Simulation summary

C49 ZrSi2, neutral vacancy on the Zr sublattice, 30-atom cell, Si-rich
functional: r²SCAN
formation energy: 2.0 eV

trigonal ordered Sn0.0625Ge0.9375 [P3m1, #156], neutral vacancy on the Ge sublattice (site 1 of 15), 48-atom cell, Sn-rich
functional: LAK
remark: doubtful: it includes the strain energy of another functional's geometry
formation energy: 2.4 eV

CsCl-type IrAl, neutral vacancy on the Ir sublattice, 32-atom cell, Al-rich
functional: LAK
remark: doubtful: it includes the strain energy of another functional's geometry
formation energy: -0.8 eV

cubic cobalt antimonide (CoSb3) [Im-3, #204], neutral Sb antisite on the Co site, 32-atom cell, Sb-rich
functional: SevenNet-l3i5 (machine-learned potential)
formation energy: 2.1 eV

trigonal cesium gold sulfide (Cs4Au6S5) [P31m, #157], neutral vacancy on the Cs sublattice (13-fold site), 30-atom cell, from the pure elements
functional: GGA-PBEsol
formation energy: 3.3 eV

tetragonal ordered Mg0.5Zn0.5GeSb2 [I-4, #82], neutral Sb antisite on the Zn site, 32-atom cell, from the pure elements
functional: GGA-PBE
remark: doubtful: it includes the strain energy of another functional's geometry
formation energy: 1.7 eV

titanium selenide (TiSe2), neutral vacancy on the Se sublattice in a sheet, 36-atom cell, Ti-rich
functional: PET-OMat-S (machine-learned potential)
formation energy: -0.3 eV

orthorhombic ordered In0.5Ga0.5P0.5Sb0.5 [Pmm2, #25], neutral Li interstitial, 32-atom cell, from the pure elements
functional: r²SCAN
formation energy: -0.2 eV

trigonal indium aluminum nitride (In5AlN6) [P3m1, #156], neutral vacancy on the In sublattice (site 1 of 5), 36-atom cell, from the pure elements
functional: r2SCAN+D3(BJ)
formation energy: 6.8 eV

rutile GeO2 [P42/mnm, #136], neutral vacancy on the Ge sublattice, 48-atom cell, Ge-rich
functional: GGA-PBEsol
formation energy: 11.9 eV

HfZrO4 [Cmmm], neutral O interstitial, 24-atom cell, from the pure elements
functional: MACE-MPA-0 (machine-learned potential)
formation energy: 1.5 eV

TaSnSe4 [P2/m], neutral Sn interstitial, 24-atom cell, from the pure elements
functional: PBE+D3(BJ)
formation energy: 0.4 eV

monoclinic ordered Sn0.2Ge0.8Se0.2Te0.8 [Cm, #8], neutral vacancy on the Te sublattice (site 2 of 4), 30-atom cell, from the pure elements
functional: rVV10
formation energy: 2.4 eV

trigonal Se [P3121, #152], neutral O interstitial, under -0.8% of biaxial strain in the (0001) plane, 27-atom cell, from the pure elements
functional: SCAN
remark: doubtful: it includes the strain energy of another functional's geometry
formation energy: -0.1 eV

monoclinic CaCdSi2O6 [C2/c, #15], neutral vacancy on the Cd sublattice, 40-atom cell, from the pure elements
functional: r²SCAN
formation energy: 6.4 eV

SiGeO4 [Cmmm], neutral O vacancy (next to 2 Ge and 1 Si), 24-atom cell, from the pure elements
functional: GGA-PBE
formation energy: 4.3 eV

trigonal ordered GaTe0.25Se0.5S0.25 [P3m1, #156], neutral vacancy on the Se sublattice (site 1 of 2), 32-atom cell, from the pure elements
functional: PBE+D3(BJ)
formation energy: 3.0 eV

KLuF4 [R-3m], neutral K-on-Lu antisite, 24-atom cell, from the pure elements
functional: LDA
remark: doubtful: it includes the strain energy of another functional's geometry
formation energy: 11.9 eV

trigonal Si3CGe2 [P3m1, #156], neutral Cu interstitial, 24-atom cell, from the pure elements
functional: GGA-PBEsol
formation energy: 0.8 eV

rhombohedral scandium aluminum indium oxide (ScAl2InO6) [R3, #146], neutral vacancy on the Al sublattice (site 1 of 2), 40-atom cell, from the pure elements
functional: LDA
remark: doubtful: it includes the strain energy of another functional's geometry
formation energy: 12.8 eV

triclinic Sb6Se4Te5 [P1, #1], neutral Se antisite on the Te site (site 5 of 5), 30-atom cell, from the pure elements
functional: SCAN
remark: doubtful: it includes the strain energy of another functional's geometry
formation energy: -0.5 eV

rhombohedral ordered Ge2.5Si0.5N4 [R-3m, #166], neutral vacancy on the N sublattice (next to 4 Ge), 28-atom cell, from the pure elements
functional: GGA-PBEsol
formation energy: 2.8 eV

antifluorite Mg2Ge, neutral vacancy on the Mg sublattice, 24-atom cell, Mg-rich
functional: AM05
remark: doubtful: it includes the strain energy of another functional's geometry
formation energy: 1.7 eV

rhombohedral yttrium scandium aluminum nitride (YSc2Al2N5) [R3m, #160], neutral vacancy on the Al sublattice (site 1 of 2), 40-atom cell, from the pure elements
functional: SevenNet-0 (machine-learned potential)
formation energy: 6.5 eV

orthorhombic ordered Sr0.5Ca0.5CO3 [Pmc21, #26], neutral vacancy on the Ca sublattice, 40-atom cell, from the pure elements
functional: r2SCAN+rVV10
remark: doubtful: it includes the strain energy of another functional's geometry
formation energy: 10.3 eV

Pt4GeSi3 [Pmc21], neutral Pt interstitial, 32-atom cell, from the pure elements
functional: r²SCAN
remark: doubtful: it includes the strain energy of another functional's geometry
formation energy: 1.1 eV

TiSiN2O [Cc], neutral Si-on-Ti antisite, 40-atom cell, from the pure elements
functional: SevenNet-l3i5 (machine-learned potential)
formation energy: 0.8 eV

CsCl-type RuSi [Pm-3m, #221], neutral H interstitial, 32-atom cell, Si-rich
functional: GGA-PBE
formation energy: 1.8 eV

α-quartz SiO2 [P3121, #152], neutral Li interstitial, 27-atom cell, Si-rich
functional: MS2
remark: doubtful: it includes the strain energy of another functional's geometry
formation energy: 1.5 eV

alpha-Ti3C2Si, neutral vacancy on the Ti sublattice (6-fold site), 48-atom cell, from the pure elements
functional: r²SCAN
remark: doubtful: it includes the strain energy of another functional's geometry
formation energy: 7.5 eV

AlGa2P3 [I-4m2], neutral P vacancy (next to 4 Ga), 30-atom cell, from the pure elements
functional: r²SCAN
remark: doubtful: it includes the strain energy of another functional's geometry
formation energy: 4.0 eV

trigonal manganese palladium arsenide (MnPdAs) [P31m, #157], neutral Pd antisite on the As site (next to 6 Mn and 3 Pd), 27-atom cell, from the pure elements
functional: SCAN
remark: doubtful: it includes the strain energy of another functional's geometry
formation energy: 1.2 eV